Computed values

[DFT (r2SCAN)] Sr3CoRh2Ir3Ge6 [F222]: average distance from Co to its 4 nearest neighbors = 2.378 Å